MgTa (space group P21/m) / r2SCAN meta-GGA / theoretical density: 8.30 g cm⁻³ / E_compound − E_competing phases: 91 meV/atom / atomisation energy per atom: 4.75 eV per atom / DOS at the Fermi level: 0.75 per eV per atom
ZnGeSb2 (space group P-4m2) / r2SCAN meta-GGA / theoretical density: 5.56 g cm⁻³ / E_compound − E_competing phases: 38 meV/atom / atomisation energy per atom: 2.65 eV per atom / DOS at the Fermi level: 0.07 per eV per atom